Sr2PtH4 [I4/mmm] (-1% biaxial strain in the (001) plane) was studied in r²SCAN, where its energy difference ΔE with respect to the unstrained lattice equals 0.916 meV per atom and its half-trace of the in-plane stress tensor (compression negative) equals -1.012 GPa.

GeSi3 [R3m] (-0.8% biaxial strain in the (0001) plane) was studied in r²SCAN, where its energy difference ΔE with respect to the unstrained lattice equals 1.903 meV per atom and its half-trace of the in-plane stress tensor (compression negative) equals -1.822 GPa.

Within CHGNet 0.3.0 (machine-learned potential), ordered MgSe0.5Te0.5 [#156] (-1.5% biaxial strain in the (0001) plane, other dimensions held) is found to have an energy difference ΔE with respect to the unstrained lattice of 2.967 meV per atom and a half-trace of the in-plane stress tensor (compression negative) of -1.004 GPa.

Within r2SCAN+D3(BJ), cinnabar-type HgSe (-1.5% biaxial strain in the (11-20) plane) is found to have an energy difference ΔE with respect to the unstrained lattice of 2.025 meV per atom and a half-trace of the in-plane stress tensor (compression negative) of -0.845 GPa.

tetradymite-type Bi2Te2Se [#166] (-3% uniaxial strain along [1-100]) was studied in optB86b-vdW, where its energy difference ΔE with respect to the unstrained lattice equals 4.827 meV per atom and its uniaxial tensile stress (negative in compression) equals -1.540 GPa.

Within HSE06, YRu2GeSi [I4mm] (+3% biaxial strain in the (001) plane, other dimensions held) is found to have an energy difference ΔE with respect to the unstrained lattice of 35.36 meV per atom and a half-trace of the in-plane stress tensor (compression negative) of 10.52 GPa.

CsTiO6Cl [#149] (+2.4% biaxial strain in the (0001) plane, other dimensions held) was studied in PBEsol, where its energy difference ΔE with respect to the unstrained lattice equals 13.24 meV per atom and its half-trace of the in-plane stress tensor (compression negative) equals 5.553 GPa.

Within PBEsol, cubic Cu3N (+1.6% biaxial strain in the (110) plane) is found to have an energy difference ΔE with respect to the unstrained lattice of 3.509 meV per atom and a half-trace of the in-plane stress tensor (compression negative) of 2.679 GPa.

baddeleyite-type HfO2 (+3% uniaxial strain along [001]) was studied in PBEsol, where its energy difference ΔE with respect to the unstrained lattice equals 6.806 meV per atom and its uniaxial tensile stress (negative in compression) equals 7.093 GPa.

Within PBEsol+D3(BJ), ordered Ga0.25Al0.75As0.5Sb0.5 [#156] (+3.38% shear strain between [0001] and [11-20]) is found to have an energy difference ΔE with respect to the unstrained lattice of 2.293 meV per atom and a shearing stress (τ) of 0.854 GPa.

rhombohedral KNbO3 [#160] (+2% biaxial strain in the (0001) plane) was studied in PBEsol, where its energy difference ΔE with respect to the unstrained lattice equals 8.683 meV per atom and its half-trace of the in-plane stress tensor (compression negative) equals 5.163 GPa.

HfZrPtSe6 [#156] (+3.38% shear strain between [11-20] and [1-100]) was studied in optB88-vdW, where its energy difference ΔE with respect to the unstrained lattice equals 4.031 meV per atom and its shearing stress (τ) equals 1.550 GPa.

V2S5 [#11] (+1% biaxial strain in the (001) plane) was studied in LDA, where its energy difference ΔE with respect to the unstrained lattice equals 1.404 meV per atom and its half-trace of the in-plane stress tensor (compression negative) equals 1.258 GPa.

Within r2SCAN-L, K2Te [#225] (+1.5% uniaxial strain along [001]) is found to have an energy difference ΔE with respect to the unstrained lattice of 0.789 meV per atom and a uniaxial tensile stress (negative in compression) of 0.292 GPa.

Within Stillinger-Weber (force field), Cd4ZnSeTe4 [I-4m2] (-2.25% biaxial strain in the (001) plane, other dimensions held) is found to have an energy difference ΔE with respect to the unstrained lattice of 10.86 meV per atom and a half-trace of the in-plane stress tensor (compression negative) of -2.530 GPa.

Within LDA, Ge5SnS5Te [P3m1] (-2.4% biaxial strain in the (0001) plane) is found to have an energy difference ΔE with respect to the unstrained lattice of 3.221 meV per atom and a half-trace of the in-plane stress tensor (compression negative) of -1.065 GPa.

Within SevenNet-l3i5 (machine-learned potential), alpha-TeO2 (-3% biaxial strain in the (110) plane) is found to have an energy difference ΔE with respect to the unstrained lattice of 10.30 meV per atom and a half-trace of the in-plane stress tensor (compression negative) of -3.906 GPa.

LaAgOSe [P4/nmm] (+1% uniaxial strain along [001]) was studied in r²SCAN, where its energy difference ΔE with respect to the unstrained lattice equals 0.393 meV per atom and its uniaxial tensile stress (negative in compression) equals 0.628 GPa.

B2PAs [#115] (-2.4% uniaxial strain along [100]) was studied in GFN1-xTB (tight binding), where its energy difference ΔE with respect to the unstrained lattice equals 7.645 meV per atom and its uniaxial tensile stress (negative in compression) equals -8.309 GPa.

Within LDA, 3R-MoSe2 (+1.5% uniaxial strain along [1-100], other dimensions held) is found to have an energy difference ΔE with respect to the unstrained lattice of 2.570 meV per atom and a uniaxial tensile stress (negative in compression) of 2.746 GPa.

LaNiBi [#216] (+3.6% shear strain between [001] and [110]) was studied in LDA, where its energy difference ΔE with respect to the unstrained lattice equals 2.849 meV per atom and its shearing stress (τ) equals 1.050 GPa.

Within MACE-MPA-0 (machine-learned potential), Ni5Al [#65] (-4.5% uniaxial strain along [001], other dimensions held) is found to have an energy difference ΔE with respect to the unstrained lattice of 17.57 meV per atom and a uniaxial tensile stress (negative in compression) of -11.86 GPa.

GaAl2N3 [#119] (+2.4% uniaxial strain along [100]) was studied in PBEsol, where its energy difference ΔE with respect to the unstrained lattice equals 5.411 meV per atom and its uniaxial tensile stress (negative in compression) equals 6.687 GPa.

alpha-Sn [#227] (+0.8% uniaxial strain along [001]) was studied in PET-OMat-S (machine-learned potential), where its energy difference ΔE with respect to the unstrained lattice equals 0.237 meV per atom and its uniaxial tensile stress (negative in compression) equals 0.240 GPa.